crystal & space group & case & method & remark & binding energy to the step (from its best terrace site to its best step site, positive if it gathers at steps) [eV] & change in the step energy per length (on moving the F from the terrace to the step) [meV/Å] & log10 of the ratio of its best step site's occupancy to its best terrace site's (dilute Boltzmann estimate at 25 °C) & log10 of the ratio of its best step site's occupancy to its best terrace site's (dilute Boltzmann estimate at 200 °C) & log10 of the ratio of its best step site's occupancy to its best terrace site's (dilute Boltzmann estimate at 400 °C) \\
\hline
copper & #225 & F atom adsorption on the (100) surface, unreconstructed, with the step along [011], on the vicinal (9 -1 1) surface with terraces 11.4 Å wide, one F per 7.6 Å of step & PBEsol & not checked against measurements & 0.31 & -40 & 5.2 & 3.2 & 2.3 \\